Calculated properties

C, F substituting for C in a sheet, 1 in 32 by DFT (LDA) => workfunction 5.10 eV